We ran SG4 on Y3PdZn2 in P4/mmm and found that its theoretical energy band gap is 0.00 eV.

When the (100) surface of BaCu2P2 in P4/nmm (4.2 Å thick layer) is calculated with r2SCAN meta-GGA, the theoretical energy band gap is 0.00 eV.

We ran HSEsol on MoIr2 in Pnma and found that its theoretical energy band gap is 0.00 eV.

When the (11-20) surface of Mg2Cd3SeTe4 in R3m (4.5 Å thick layer) is calculated with HSE06 hybrid DFT, the theoretical energy band gap is 3.06 eV.

We ran HSEsol on CsRb3Na2As2 in P3m1 and found that its theoretical energy band gap is 0.61 eV.

We ran DFT-LDA on the (11-20) surface of ScSe in P63/mmc (7.5 Å film) and found that its theoretical energy band gap is 0.00 eV.

As measured, bulk FeNb2O6 (columbite, Pbcn) has an optical gap of 2.08 eV (Fe2+ to Nb5+ charge-transfer transition). When the (001) surface of FeNb2O6 in C2/m (17.9 Å thick layer) is calculated with HISS, the theoretical energy band gap is 4.19 eV.

We ran DFT (PBEsol) on a (101) thin film of Nb4CrSi3 (t ≈ 9 Å, outermost Nb atoms replaced with Hf) and found that its theoretical energy band gap is 0.00 eV.

We ran DFT (PBEsol) on the (10-10) surface of Pt5Al in P-62m (4.1 Å thick layer) and found that its theoretical energy band gap is 0.00 eV.

We ran HSE06 hybrid DFT on SrAuSn in P-6m2 and found that its theoretical energy band gap is 0.00 eV.

When the (010) surface of CsAuClF2 in C2/m (9.8 Å thick layer) is calculated with HSEsol, the theoretical energy band gap is 2.43 eV.

When the (10-10) surface of Sc3Au2CuZn3 in P-62m (18.2 Å film) is calculated with r²SCAN+SOC, the theoretical energy band gap is 0.00 eV.

We ran HISS on the (010) surface of Ga2SSeTe in Cm (5.8 Å thick layer) and found that its theoretical energy band gap is 2.92 eV.

We ran DFT (PBEsol) on the (010) surface of Zr2ZnAl in Amm2 (10.1 Å thick layer) and found that its theoretical energy band gap is 0.00 eV.

When the (111) surface of Cs2PoI6 in Fm-3m (6.8 Å film) is calculated with HSE06 hybrid DFT, the theoretical energy band gap is 2.85 eV.

When the (010) surface of Nb3MoRu2 in Cmmm (13.4 Å film) is calculated with HISS, the theoretical energy band gap is 0.00 eV.